AgCu₄Al₃ (space group P3m1, no. 156)
functional: PBEsol
volume: 13.7 Å3/atom

Cs₄Cu₄Te₃Se (space group Cm, no. 8), under uniaxial strain of -1.5% in the [100] direction
functional: PET-OMAD-S (machine-learned potential)
volume: 38.8 Å3/atom

ordered Sn₀.₅Ge₀.₅ (space group R-3m, no. 166)
functional: GAM
volume: 32.4 Å3/atom

ordered Sc₀.₂₅Al₀.₇₅N (space group R3m, no. 160), biaxially strained by +0.75% in the (0001) plane
functional: PET-MAD-S 1.6 (machine-learned potential)
volume: 11.5 Å3/atom